First-principles data

r2SCAN predicts that BaZrWN4 (barium zirconium tungsten nitride) [P21/m] has an electron mass (along b) of 0.78 m_e, an electron mass (at 17° from c) of 1.6 m_e and an electron mass (at 17° from the normal to the bc plane) of 3.5 m_e. r2SCAN+U predicts that CuMnTe4O10 [P42/nbc] has an electron mass (along c) of 20 m_e. r2SCAN+U gives Ca3Fe2W2O12 (calcium iron tungsten oxide) [Pm] an electron mass (along b) of 0.98 m_e, an electron mass (at 22° from [10−1]) of 5.5 m_e and an electron mass (at 3° from [101]) of 14 m_e. r2SCAN+rVV10 gives C6H8AgBrN2 [P21/c] an electron mass (at 5° from [10−1]) of 3.7 m_e, an electron mass (along b) of 4.0 m_e and an electron mass (at 23° from the normal to the bc plane) of 9.9 m_e. r2SCAN predicts that Cu2HgSiSe4 [I-42m] has an electron mass (in the ab plane) of 0.077 m_e and an electron mass (along c) of 0.075 m_e. r2SCAN gives Ag3InF6 (silver indium fluoride) [R-3c] an electron mass (in the ab plane) of 0.46 m_e and an electron mass (along c) of 0.50 m_e. r2SCAN gives Li4Zn(PO4)2 [P21/c] an electron mass (along b) of 0.62 m_e, an electron mass (at 3° from c) of 0.64 m_e and an electron mass (at 3° from the normal to the bc plane) of 0.68 m_e. r2SCAN+rVV10 predicts that FrSnAs [P63mc] has an electron mass (in the ab plane) of 0.29 m_e and an electron mass (along c) of 0.14 m_e. r2SCAN+rVV10 gives LiGaPo2 [I-42d] an electron mass (in the ab plane) of 0.14 m_e and an electron mass (along c) of 0.13 m_e. r2SCAN+rVV10 predicts that Cs2YP2S7 [C2] has an electron mass (along b) of 0.49 m_e, an electron mass (at 5° from the normal to the ab plane) of 2.0 m_e and an electron mass (at 5° from a) of 6.4 m_e. r2SCAN+rVV10 predicts that BaSb2O4 [C2/m] has an electron mass (at 8° from c) of 0.67 m_e, an electron mass (along b) of 2.8 m_e and an electron mass (at 8° from the normal to the bc plane) of 3.8 m_e. r2SCAN gives LaCuTeS [P21/c] an electron mass (at 18° from the normal to the ab plane) of 0.23 m_e, an electron mass (along b) of 0.62 m_e and an electron mass (at 18° from a) of 2.2 m_e. r2SCAN gives K3YSi2O7 [P63/mmc] an electron mass (in the ab plane) of 0.65 m_e and an electron mass (along c) of 0.57 m_e. r2SCAN predicts that BaZnAs2O7 [P21/c] has an electron mass (at 23° from a) of 0.49 m_e and an electron mass (across that direction) of 0.44 m_e. r2SCAN predicts that Ca2MgH6 (calcium magnesium hydride) [P-3m1] has an electron mass (in the ab plane) of 0.47 m_e and an electron mass (along c) of 0.60 m_e. r2SCAN predicts that Yb(HF)(BF4)2F [P21/m] has an electron mass (along b) of 23 m_e.